Calculated properties

[transition-state theory on r2SCAN+rVV10] surface-fluorinated wurtzite ZnO(10-10), θ(F) = 11.9 nm⁻², ligand transfer F* + TaCl5 → Cl* + TaFCl4, which hands Cl to a top Zn atom (originally bonded to 4 F and 1 O), 1.34 nm² surface cell (remark: this method missed its lab check on barriers; a higher saddle may lie on the way; a lower path may exist; the products lie above the transition state; the surface is metastable, as it has a lower form): log10 of the first-order rate constant in s⁻¹ for reaction of the adsorbed reactant at 150 °C = 9.2, log10 of the first-order rate constant in s⁻¹ for reaction of the adsorbed reactant at 250 °C = 9.9, log10 of the first-order rate constant in s⁻¹ for reaction of the adsorbed reactant at 350 °C = 10.4
[PBE0-D3(BJ)/SMD//B3LYP-D4 with 12 explicit outer waters] C5H7O2⁻ binding to [Cu(C5H7O2)(H2O)4]⁺ in water to give [Cu(C5H7O2)2(H2O)] with release of 3 H2O, ligand, in any protonation state: acetylacetonate (remark: the same calculation in ωB97M-V/SMD missed its lab check; the method's mean absolute error on like measurements is 3.3 log units): log K for binding at 25 °C = 11.6
[PBEsol (partly with r2SCAN force constants) + T-matrix and Boltzmann transport] rutile SnO2 in P42/mnm, Cu on Sn's site, charge -1, 2 unpaired electrons, no free-carrier scattering, averaged over directions (remark: the same calculation in r2SCAN missed its lab check on dopants that give free carriers; the defect's scattering is probably a little low; leaves out scattering by the defect's spin or reorientation): defect density threshold for 10% suppression of κ_ph at T = 300 K = 5.8e+19 cm^-3, defect density threshold for 50% suppression of κ_ph at T = 300 K = 9.2e+20 cm^-3
[DD-PBE0] amorphous indium gallium oxide (1:1 In:Ga) with one O replaced by F, where the host O had one 1.83 Å bond to Ga and two bonds to In of 2.09 and 2.10 Å (remark: a learned potential made the glass; not checked against measurements; one site in one model; includes a lasting rearrangement of the glass): ΔE for filling V_O with ½F2 (q = 0 → +1, E_F = E_CBM, negative if favorable) = -4.56 eV